Calculated properties

crystal & space group & method & result \\
\hline
hexagonal LiScSi & P$\bar{6}$2m & r2SCAN meta-GGA & r2SCAN electron-phonon resistivity at 300 K in the lowest-resistivity direction 27.32 uOhm cm; ratio of the largest to the smallest principal resistivity calculated with r2SCAN 2.42; r2SCAN electron-phonon resistivity at 77 K in the Ziman approximation 5.48 uOhm cm; temperature coefficient of the phonon-limited resistivity at 300 K 0.39 % per K; Drude mean free time of electrons at 300 K from the r2SCAN functional 40.7 fs; unscreened plasma frequency ω$_p$ from the r²SCAN functional 1.64 eV \\
La3Nb2N6 & I4/mmm & r2SCAN meta-GGA & r2SCAN electron-phonon resistivity at 300 K in the lowest-resistivity direction 38.22 uOhm cm; ratio of the largest to the smallest principal resistivity calculated with r2SCAN 62.37; r2SCAN electron-phonon resistivity at 77 K in the Ziman approximation 6.16 uOhm cm; phonon-limited temperature coefficient of resistivity α (r2SCAN, 300 K) 0.428 % per K; Drude mean free time of electrons at 300 K from the r2SCAN functional 10.7 fs; unscreened plasma frequency ω$_p$ from the r²SCAN functional 2.84 eV \\
hexagonal SrCu$_2$ & P6/mmm & r2SCAN meta-GGA & r2SCAN electron-phonon resistivity at 300 K in the lowest-resistivity direction 6.48 uOhm cm; ratio of the largest to the smallest principal resistivity calculated with r2SCAN 1.92; r2SCAN electron-phonon resistivity at 77 K in the Ziman approximation 1.45 uOhm cm; phonon-limited temperature coefficient of resistivity α (r2SCAN, 300 K) 0.35 % per K; Drude mean free time of electrons at 300 K from the r2SCAN functional 23.0 fs; unscreened plasma frequency ω$_p$ from the r²SCAN functional 5.25 eV \\
KIr2As2 & I4/mmm & r2SCAN meta-GGA & r2SCAN electron-phonon resistivity at 300 K in the lowest-resistivity direction 21.64 uOhm cm; ratio of the largest to the smallest principal resistivity calculated with r2SCAN 5.89; electron-phonon resistivity at 77 K in the Ziman approximation 5.41 uOhm cm; phonon-limited temperature coefficient of resistivity α (r2SCAN, 300 K) 0.35 % per K; Drude mean free time of electrons at 300 K from the r2SCAN functional 13.9 fs; unscreened plasma frequency ω$_p$ from the r²SCAN functional 3.43 eV \\
cubic YRh$_3$H & Pm$\bar{3}$m & r2SCAN meta-GGA & r2SCAN electron-phonon resistivity at 300 K in the lowest-resistivity direction 18.73 uOhm cm \\
CCeRu$_{3}$ & Pm$\bar{3}$m, cubic & r2SCAN meta-GGA & r2SCAN electron-phonon resistivity at 300 K in the lowest-resistivity direction 16.31 uOhm cm; ratio of the largest to the smallest principal resistivity calculated with r2SCAN 1; r2SCAN electron-phonon resistivity at 77 K in the Ziman approximation 2.66 uOhm cm; temperature coefficient of the phonon-limited resistivity at 300 K 0.36 % per K; Drude mean free time of electrons at 300 K from the r2SCAN functional 16.3 fs; unscreened plasma frequency ω$_p$ from the r²SCAN functional 4.29 eV \\
cubic antiperovskite Ni$_3$ZnN & - & r2SCAN meta-GGA & r2SCAN electron-phonon resistivity at 300 K in the lowest-resistivity direction 58.63 uOhm cm \\
trigonal YAl$_2$C$_2$ & P$\bar{3}$m1 & r2SCAN meta-GGA & r2SCAN electron-phonon resistivity at 300 K in the lowest-resistivity direction 11.36 uOhm cm; ratio of the largest to the smallest principal resistivity calculated with r2SCAN 17.30; r2SCAN electron-phonon resistivity at 77 K in the Ziman approximation 1.57 uOhm cm; temperature coefficient of the phonon-limited resistivity at 300 K 0.431 % per K; Drude mean free time of electrons at 300 K from the r2SCAN functional 12.5 fs; unscreened plasma frequency ω$_p$ from the r²SCAN functional 4.86 eV \\
hexagonal AuPbSb & P6$_3$mc & r2SCAN meta-GGA & r2SCAN electron-phonon resistivity at 300 K in the lowest-resistivity direction 58.06 uOhm cm \\
orthorhombic LiScPd$_3$ & Cmmm & r2SCAN meta-GGA & r2SCAN electron-phonon resistivity at 300 K in the lowest-resistivity direction 5.99 uOhm cm; ratio of the largest to the smallest principal resistivity calculated with r2SCAN 1.43; r2SCAN electron-phonon resistivity at 77 K in the Ziman approximation 1.11 uOhm cm; phonon-limited temperature coefficient of resistivity α (r2SCAN, 300 K) 0.369 % per K; Drude mean free time of electrons at 300 K from the r2SCAN functional 30.8 fs; unscreened plasma frequency ω$_p$ from the r²SCAN functional 4.67 eV \\
CaNi2Ge2 & I4/mmm & r2SCAN meta-GGA & r2SCAN electron-phonon resistivity at 300 K in the lowest-resistivity direction 16.69 uOhm cm; ratio of the largest to the smallest principal resistivity calculated with r2SCAN 1.15; r2SCAN electron-phonon resistivity at 77 K in the Ziman approximation 3.26 uOhm cm; temperature coefficient of the phonon-limited resistivity at 300 K 0.36 % per K; Drude mean free time of electrons at 300 K from the r2SCAN functional 9.4 fs; unscreened plasma frequency ω$_p$ from the r²SCAN functional 5.34 eV \\
rhombohedral LuYS$_2$ & R$\bar{3}$m & r2SCAN meta-GGA & r2SCAN electron-phonon resistivity at 300 K in the lowest-resistivity direction 27.24 uOhm cm; ratio of the largest to the smallest principal resistivity calculated with r2SCAN 1.01; r2SCAN electron-phonon resistivity at 77 K in the Ziman approximation 5.31 uOhm cm; phonon-limited temperature coefficient of resistivity α (r2SCAN, 300 K) 0.35 % per K; Drude mean free time of electrons at 300 K from the r2SCAN functional 4.1 fs; unscreened plasma frequency ω$_p$ from the r²SCAN functional 6.59 eV \\